Calculated properties

We ran r²SCAN on BaGe2KZn2 (P-3m1, #164) and found that its density ρ is 4.54 g/cm3, its energy above the convex hull of competing phases is 77 meV/atom and its density of states at the Fermi level is 0.58 per eV per atom.
When Ni4Os3W (P-6m2, #187) is calculated with r²SCAN, the maximum local moment m_max is 0.51 μ_B, the magnetization is 0.23 T, the absolute value of the spin polarization at E_F is 50 % and the magnetic energy difference ΔE = E_other − E_FM (lowest-energy other order) is 8 meV per magnetic atom.
When CaAl3 (Pm-3m) (no spin) is calculated with r²SCAN, the density ρ is 2.56 g/cm3, the E_coh per atom is 3.36 eV atom⁻¹ and the density of states at the Fermi level is 0.27 per eV per atom.
We ran r²SCAN on C3Ga3Ta4 (P-3m1, #164) and found that its E_form is -0.46 eV atom⁻¹.
We ran r2SCAN+U on F6RbV2 (Fm-3m, #225) and found that its average volume per atom is 14.6 A^3/atom.
We ran HSE06 on PbHgF4 (I41/amd) and found that its calculated E_g (direct) is 4.06 eV.
We ran HSE06 on spinel CdCo2O4 and found that its calculated E_g is 3.74 eV.
When spinel LiO4Ti2 (Fd-3m, #227) is calculated with PBEsol, the density ρ is 3.80 g/cm3 and the density of states at the Fermi level is 0.42 per eV per atom.